Formula, Space group, System, Functional, Remark, Result
delafossite AgAlO2, R-3m, "As dopant on an Ag site (As_Ag), on 1 of 7 sublattice sites", r²SCAN, -, net spin moment of the cell 2 μB
Al2B5N7, Cm, "neutral vacancy on the Al sublattice (V_Al), 70-atom supercell", LDA, "doubtful: the moment doesn't fit the electron count, so bands are partly filled on this k-mesh", net spin moment of the cell 1.936 μB; largest spin moment on one atom 0.521 μB
LaNiO3, R-3c, "Ru substituting for Ni, 12.5% Ru", HSE, -, net spin moment of the cell 12 μB; largest spin moment on one atom 1.840 μB
alpha′-AlH3, -, "neutral vacancy on the H sublattice (V_H) (site 2 of 4), 72-atom supercell", r²SCAN, -, net spin moment of the cell 1 μB; largest spin moment on one atom 0.034 μB
CsAgCl2, P4/nmm, "neutral vacancy on the Ag sublattice (V_Ag), 32-atom supercell", WC, doubtful, net spin moment of the cell 0.000 μB; largest spin moment on one atom 0.000 μB
La2Sn2O7, Fd-3m, "H substituting for O (next to 4 La), 1 in 28", HSE, doubtful, net spin moment of the cell 0.500 μB; largest spin moment on one atom 0.050 μB
Mg2Ge3O8, P6_3mc, "neutral vacancy on the Mg sublattice (V_Mg) (6-fold site), 26-atom supercell", revTPSS, -, net spin moment of the cell 2 μB; largest spin moment on one atom 0.319 μB
CsKSeF6, P312, "neutral interstitial Se (Se_i), 27-atom supercell", GGA-PBEsol, -, net spin moment of the cell 2 μB; largest spin moment on one atom 1.381 μB
Mg2TiO4, P4_122, "Ga dopant on a Ti site (Ga_Ti), on 1 of 4 sublattice sites", DD-r2SCANH, -, net spin moment of the cell 1 μB
ilmenite MgTiO3, -, "Te dopant on a Mg site (Te_Mg), on 1 of 8 sublattice sites", GGA-PBEsol, -, net spin moment of the cell 2 μB; largest spin moment on one atom 0.216 μB
MgMn2Cl6, C2/m, "neutral vacancy on the Mg sublattice (V_Mg), 36-atom supercell", r²SCAN, not the ground state, net spin moment of the cell 38 μB; largest spin moment on one atom 4.556 μB
Bi2OS2, Cmme, "P substituting for S (4-fold site), 1 in 12", r2SCAN+D3(BJ), doubtful, net spin moment of the cell 0.204 μB; largest spin moment on one atom 0.057 μB
chalcopyrite CdGeAs2, -, "Nb dopant on a Cd site (Nb_Cd), on 1 of 10 sublattice sites", WC, "doubtful: the moment doesn't fit the electron count, so bands are partly filled on this k-mesh", net spin moment of the cell 1.111 μB; largest spin moment on one atom 0.772 μB
Y3NO3, R-3m, "C dopant on a N site (C_N), on 1 of 4 sublattice sites", vdW-DF-cx, -, net spin moment of the cell 1 μB; largest spin moment on one atom 0.688 μB
Pb2HfSnO6, R3, "Al dopant on a Pb site (Al_Pb) (site 1 of 2), on 1 of 6 sublattice sites", GGA-PBEsol, -, net spin moment of the cell 1 μB; largest spin moment on one atom 0.292 μB
GaB4P4Sb, I-4, "neutral vacancy on the P sublattice (V_P), 30-atom supercell", N12, "doubtful: the moment doesn't fit the electron count, so bands are partly filled on this k-mesh", net spin moment of the cell 0.677 μB; largest spin moment on one atom 0.179 μB
InPb2I5, Fmmm, "neutral vacancy on the I sublattice (V_I) (14-fold site), 32-atom supercell", r²SCAN, doubtful, net spin moment of the cell 0.500 μB; largest spin moment on one atom 0.065 μB
m-LaNbO4, -, "Ge dopant on a Nb site (Ge_Nb), on 1 of 4 sublattice sites", r²SCAN, -, net spin moment of the cell 1 μB; largest spin moment on one atom 0.161 μB
pyrochlore Ca2Ta2O7, -, "Co dopant on a Ca site (Co_Ca), on 1 of 8 sublattice sites", r²SCAN, -, net spin moment of the cell 3 μB; largest spin moment on one atom 2.510 μB
GaAl3P3Sb, P3m1, "neutral vacancy on the Ga sublattice (V_Ga), 32-atom supercell", optB86b-vdW, "doubtful: the moment doesn't fit the electron count, so bands are partly filled on this k-mesh", net spin moment of the cell 0.877 μB; largest spin moment on one atom 0.209 μB
LaYCu2O4, P-3m1, "F substituting for O (site 2 of 2), 1 in 16", GGA-PBEsol, doubtful, net spin moment of the cell 0.458 μB; largest spin moment on one atom 0.055 μB
B3 MgTe, -, "Hf dopant on a Mg site (Hf_Mg), on 1 of 16 sublattice sites", r²SCAN, -, net spin moment of the cell 2 μB; largest spin moment on one atom 1.142 μB
GaAl5N4P2, Cm, "Ge dopant on a P site (Ge_P) (site 2 of 2), on 1 of 8 sublattice sites", r²SCAN, doubtful, net spin moment of the cell 0.333 μB; largest spin moment on one atom 0.074 μB
K2AlH5, P4/mmm, "neutral vacancy on the H sublattice (V_H) (2-fold site), 32-atom supercell", GAM, -, net spin moment of the cell 1 μB; largest spin moment on one atom 0.043 μB